Simulation summary

Calculations on BaGa₂SiS₆ in P1, #1 with r²SCAN yield a max. longitudinal piezo coefficient e of 0.60 C/m2, a maximum longitudinal piezoelectric strain constant of 13.6 pC/N, a max. shear d coefficient of 23.8 pC/N, an absolute hydrostatic piezoelectric constant d_h of 6.4 pC/N, a maximum longitudinal g coefficient of 125 mV m/N and a largest squared thickness coupling factor of 4.0 %.

With r²SCAN, we obtain for LiBeSb in P6₃mc, #186 a max. longitudinal piezo coefficient e of 0.77 C/m2, a maximum longitudinal piezoelectric strain constant of 6.7 pC/N, a max. shear d coefficient of 7.1 pC/N, an absolute hydrostatic piezoelectric constant d_h of 1.6 pC/N, a maximum longitudinal g coefficient of 40.8 mV m/N and a largest squared thickness coupling factor of 2.8 %.

With r²SCAN, we obtain for SrZnOS in P6₃mc, #186 a max. longitudinal piezo coefficient e of 0.44 C/m2, a maximum longitudinal piezoelectric strain constant of 8.2 pC/N, a max. shear d coefficient of 12.7 pC/N, an absolute hydrostatic piezoelectric constant d_h of 1.1 pC/N, a maximum longitudinal g coefficient of 94.4 mV m/N and a largest squared thickness coupling factor of 1.8 %.

With r2SCAN+U and HSE06, we obtain for Ni₃Ti₃Te₂O₁₆ in Cm, #8 a max. longitudinal piezo coefficient e of 0.75 C/m2, a maximum longitudinal piezoelectric strain constant of 5.8 pC/N, a max. shear d coefficient of 9.9 pC/N, an absolute hydrostatic piezoelectric constant d_h of 3.1 pC/N, a maximum longitudinal g coefficient of 46.5 mV m/N and a largest squared thickness coupling factor of 2.3 %.

With r²SCAN, we obtain for MgZn₄S₅ in P3m1, #156 a max. longitudinal piezo coefficient e of 0.24 C/m2, a maximum longitudinal piezoelectric strain constant of 3.2 pC/N, a max. shear d coefficient of 6.6 pC/N, an absolute hydrostatic piezoelectric constant d_h of 0.5 pC/N, a maximum longitudinal g coefficient of 44.2 mV m/N and a largest squared thickness coupling factor of 0.6 %.

With r²SCAN, we obtain for chalcopyrite GaAlAs₂ a max. longitudinal piezo coefficient e of 0.17 C/m2, a maximum longitudinal piezoelectric strain constant of 1.5 pC/N, a max. shear d coefficient of 2.6 pC/N, an absolute hydrostatic piezoelectric constant d_h of 0.0 pC/N, a maximum longitudinal g coefficient of 14.1 mV m/N and a largest squared thickness coupling factor of 0.2 %.

Calculations on MgIn₂HfO₆ in R3, #146 with r²SCAN yield a max. longitudinal piezo coefficient e of 0.79 C/m2, a maximum longitudinal piezoelectric strain constant of 3.9 pC/N, a max. shear d coefficient of 5.6 pC/N, an absolute hydrostatic piezoelectric constant d_h of 2.7 pC/N, a maximum longitudinal g coefficient of 28.3 mV m/N and a largest squared thickness coupling factor of 2.0 %.

With r²SCAN, we obtain for YMgCuP₂ in P3m1, #156 a max. longitudinal piezo coefficient e of 2.64 C/m2, a maximum longitudinal piezoelectric strain constant of 40.8 pC/N, a max. shear d coefficient of 41.6 pC/N, an absolute hydrostatic piezoelectric constant d_h of 22.0 pC/N, a maximum longitudinal g coefficient of 127 mV m/N and a largest squared thickness coupling factor of 27.8 %.

Calculations on RbLiMoO₄ in Cc, #9 with r²SCAN yield a max. longitudinal piezo coefficient e of 0.34 C/m2, a maximum longitudinal piezoelectric strain constant of 11.6 pC/N, a max. shear d coefficient of 21.7 pC/N, an absolute hydrostatic piezoelectric constant d_h of 3.3 pC/N, a maximum longitudinal g coefficient of 224 mV m/N and a largest squared thickness coupling factor of 6.1 %.

With r2SCAN+U and HSE06, we obtain for gaudefroyite (Ca₄Mn₃O₃(BO₃)₃(CO₃)) a max. longitudinal piezo coefficient e of 0.32 C/m2, a maximum longitudinal piezoelectric strain constant of 1.2 pC/N, a max. shear d coefficient of 1.0 pC/N, an absolute hydrostatic piezoelectric constant d_h of 2.4 pC/N, a maximum longitudinal g coefficient of 12.3 mV m/N and a largest squared thickness coupling factor of 0.5 %.

Calculations on ZnSe in R3m, #160 with r²SCAN yield a max. longitudinal piezo coefficient e of 0.04 C/m2, a maximum longitudinal piezoelectric strain constant of 0.5 pC/N, a max. shear d coefficient of 1.1 pC/N, an absolute hydrostatic piezoelectric constant d_h of 0.4 pC/N, a maximum longitudinal g coefficient of 6.4 mV m/N and a largest squared thickness coupling factor of 0.0 %.

Calculations on YBi₂NiO₆ in R3, #146 with r2SCAN+U and HSE06 yield a max. longitudinal piezo coefficient e of 2.35 C/m2, a maximum longitudinal piezoelectric strain constant of 28.8 pC/N, a max. shear d coefficient of 56.7 pC/N, an absolute hydrostatic piezoelectric constant d_h of 6.3 pC/N, a maximum longitudinal g coefficient of 60.0 mV m/N and a largest squared thickness coupling factor of 7.6 %.

Calculations on LaY₂ScSe₆ in R3, #146 with r2SCAN+rVV10 and r2SCAN yield a max. longitudinal piezo coefficient e of 0.21 C/m2, a maximum longitudinal piezoelectric strain constant of 4.8 pC/N, a max. shear d coefficient of 9.5 pC/N, an absolute hydrostatic piezoelectric constant d_h of 2.3 pC/N, a maximum longitudinal g coefficient of 30.7 mV m/N and a largest squared thickness coupling factor of 0.4 %.

With r²SCAN, we obtain for LaGeSbO₆ in P312, #149 a max. longitudinal piezo coefficient e of 0.24 C/m2, a maximum longitudinal piezoelectric strain constant of 2.2 pC/N, a max. shear d coefficient of 4.9 pC/N, an absolute hydrostatic piezoelectric constant d_h of 0.0 pC/N, a maximum longitudinal g coefficient of 15.9 mV m/N and a largest squared thickness coupling factor of 0.1 %.

With r2SCAN+rVV10 and r2SCAN, we obtain for C3H5CdNO2S in P212121 a max. longitudinal piezo coefficient e of 0.05 C/m2, a maximum longitudinal piezoelectric strain constant of 1.6 pC/N, a max. shear d coefficient of 7.1 pC/N, an absolute hydrostatic piezoelectric constant d_h of 0.0 pC/N, a maximum longitudinal g coefficient of 23.7 mV m/N and a largest squared thickness coupling factor of 0.1 %.

With r²SCAN, we obtain for Hf₃Pd₄Sb₄ in I4̄2m, #121 a max. longitudinal piezo coefficient e of 0.16 C/m2, a maximum longitudinal piezoelectric strain constant of 1.4 pC/N, a max. shear d coefficient of 2.5 pC/N, an absolute hydrostatic piezoelectric constant d_h of 0.0 pC/N, a maximum longitudinal g coefficient of 8.3 mV m/N and a largest squared thickness coupling factor of 0.1 %.

Calculations on Na₂PdS₂ in Cmc2₁, #36 with r²SCAN yield a max. longitudinal piezo coefficient e of 0.09 C/m2, a maximum longitudinal piezoelectric strain constant of 5.1 pC/N, a max. shear d coefficient of 11.5 pC/N, an absolute hydrostatic piezoelectric constant d_h of 0.1 pC/N, a maximum longitudinal g coefficient of 45.7 mV m/N and a largest squared thickness coupling factor of 0.1 %.

With r2SCAN+U and HSE06, we obtain for Ce(HCO₂)₃ in R3m, #160 a max. longitudinal piezo coefficient e of 0.39 C/m2, a maximum longitudinal piezoelectric strain constant of 6.5 pC/N, a max. shear d coefficient of 12.6 pC/N, an absolute hydrostatic piezoelectric constant d_h of 2.4 pC/N, a maximum longitudinal g coefficient of 90.7 mV m/N and a largest squared thickness coupling factor of 2.0 %.

Calculations on CdIn₂Se₄ in P4̄2m, #111 with r2SCAN+rVV10 and r2SCAN yield a max. longitudinal piezo coefficient e of 0.31 C/m2, a maximum longitudinal piezoelectric strain constant of 6.2 pC/N, a max. shear d coefficient of 11.5 pC/N, an absolute hydrostatic piezoelectric constant d_h of 0.0 pC/N, a maximum longitudinal g coefficient of 65.7 mV m/N and a largest squared thickness coupling factor of 1.5 %.

Calculations on C₆H₄MoN₆O₈Zn₂ in I4̄2m, #121 with r2SCAN+rVV10 and r2SCAN yield a max. longitudinal piezo coefficient e of 0.03 C/m2, a max. shear d coefficient of 6.6 pC/N, an absolute hydrostatic piezoelectric constant d_h of 0.0 pC/N, a largest squared thickness coupling factor of 0.3 %, a largest thickness-shear coupling k² of 0.7 % and a largest thin-film piezoelectric coefficient e_31,f of 0.09 C/m2.

Calculations on Zr₂Ni₂AlSb in I4̄2d, #122 with r²SCAN yield a max. longitudinal piezo coefficient e of 0.25 C/m2, a maximum longitudinal piezoelectric strain constant of 1.7 pC/N, a max. shear d coefficient of 3.0 pC/N, an absolute hydrostatic piezoelectric constant d_h of 0.0 pC/N, a maximum longitudinal g coefficient of 7.2 mV m/N and a largest squared thickness coupling factor of 0.1 %.

Calculations on Zn3B7O13Cl in R3c with r²SCAN yield a max. longitudinal piezo coefficient e of 0.43 C/m2, a maximum longitudinal piezoelectric strain constant of 2.2 pC/N, a max. shear d coefficient of 4.3 pC/N, an absolute hydrostatic piezoelectric constant d_h of 1.3 pC/N, a maximum longitudinal g coefficient of 31.0 mV m/N and a largest squared thickness coupling factor of 1.2 %.

Calculations on CdSbP in C2, #5 with r2SCAN+rVV10 and r2SCAN yield a max. longitudinal piezo coefficient e of 0.24 C/m2, a maximum longitudinal piezoelectric strain constant of 2.1 pC/N, a max. shear d coefficient of 6.8 pC/N, an absolute hydrostatic piezoelectric constant d_h of 5.2 pC/N, a maximum longitudinal g coefficient of 12.2 mV m/N and a largest squared thickness coupling factor of 0.7 %.

With r²SCAN, we obtain for AgCuCdSiS₄ in I4̄, #82 a max. longitudinal piezo coefficient e of 0.34 C/m2, a maximum longitudinal piezoelectric strain constant of 5.6 pC/N, a max. shear d coefficient of 10.7 pC/N, an absolute hydrostatic piezoelectric constant d_h of 0.0 pC/N, a maximum longitudinal g coefficient of 64.2 mV m/N and a largest squared thickness coupling factor of 1.2 %.